Computed values

Hg2 Te3 Zn1 in C2, No. 5, (001) plane strained biaxially by +2% | DFT (PBE) | energy difference ΔE with respect to the unstrained lattice 2.625 meV/atom | average of the two in-plane principal stresses (tension taken as positive) 0.664 GPa
Cd1 Se1 Te1 Zn1 in Pmm2, No. 25, +2% biaxial strain parallel to (001), zero out-of-plane strain | Stillinger-Weber (force field) | energy difference ΔE with respect to the unstrained lattice 8.089 meV/atom | average of the two in-plane principal stresses (tension taken as positive) 2.244 GPa
magnesium oxide in Fm-3m, No. 225, (001) plane strained biaxially by +2.4% | rigid-ion Morse (force field) | energy difference ΔE with respect to the unstrained lattice 9.999 meV/atom | average of the two in-plane principal stresses (tension taken as positive) 6.582 GPa
C1 Si4 Sn1 in Cm, No. 8, (010) plane strained biaxially by -1.5% | DFT (PBE) | energy difference ΔE with respect to the unstrained lattice 5.393 meV/atom | average of the two in-plane principal stresses (tension taken as positive) -2.957 GPa
stannite-type CZTSe, (100) plane strained biaxially by +1% | DFT (PBE) | energy difference ΔE with respect to the unstrained lattice 0.932 meV/atom | average of the two in-plane principal stresses (tension taken as positive) 0.630 GPa
A-type yttria, (11-20) plane strained biaxially by +1% | MACE-MPA-0 (machine-learned potential) | energy difference ΔE with respect to the unstrained lattice 1.598 meV/atom | average of the two in-plane principal stresses (tension taken as positive) 1.838 GPa
nickel diarsenide in C2/c, No. 15, uniaxial [001] strain of +2% | DFT (PBE) | energy difference ΔE with respect to the unstrained lattice 5.608 meV/atom | stress along the uniaxial loading direction (positive for tension) 4.899 GPa
TaVO5 in Pnma, -1.2% biaxial strain in the (001) plane | DFT (PBEsol) | energy difference ΔE with respect to the unstrained lattice 2.636 meV/atom | average of the two in-plane principal stresses (tension taken as positive) -1.969 GPa
glaserite-type K<sub>3</sub>NaCr<sub>2</sub>O<sub>8</sub>, (10-10) plane strained biaxially by -1% | DFT (PBEsol) | energy difference ΔE with respect to the unstrained lattice 0.899 meV/atom | average of the two in-plane principal stresses (tension taken as positive) -0.691 GPa
Si2GeSn in Pmm2, +3% uniaxial strain along [001], other dimensions held | PET-OMAD-S (machine-learned potential) | energy difference ΔE with respect to the unstrained lattice 6.185 meV/atom | stress along the uniaxial loading direction (positive for tension) 2.761 GPa
YSc2N3 in P-3m1, -2.4% biaxial strain in the (0001) plane, other dimensions held | DFT (PBE) | energy difference ΔE with respect to the unstrained lattice 22.31 meV/atom | average of the two in-plane principal stresses (tension taken as positive) -12.18 GPa
rutile-type ZrO2 in P42/mnm, -1.2% biaxial strain in the (100) plane | PET-OMat-S+D3(BJ) (machine-learned potential) | energy difference ΔE with respect to the unstrained lattice 3.169 meV/atom | average of the two in-plane principal stresses (tension taken as positive) -3.406 GPa
zirconium titanate in Cmmm, No. 65, (100) plane strained biaxially by -0.8% | DFT (PBEsol) | energy difference ΔE with respect to the unstrained lattice 2.515 meV/atom | average of the two in-plane principal stresses (tension taken as positive) -4.385 GPa
Mg1 O5 Zn4 in P3m1, No. 156, (0001) plane strained biaxially by -1% | DFT (PBEsol) | energy difference ΔE with respect to the unstrained lattice 1.757 meV/atom | average of the two in-plane principal stresses (tension taken as positive) -2.171 GPa
Mo1 O6 W1 in Amm2, No. 38, (001) plane strained biaxially by +1.5% | vdW-DF-C09 | energy difference ΔE with respect to the unstrained lattice 7.919 meV/atom | average of the two in-plane principal stresses (tension taken as positive) 6.941 GPa
C5 Ta4 in I4/m, No. 87, (001) plane strained biaxially by +1% | SevenNet-l3i5 (machine-learned potential) | energy difference ΔE with respect to the unstrained lattice 3.973 meV/atom | average of the two in-plane principal stresses (tension taken as positive) 5.049 GPa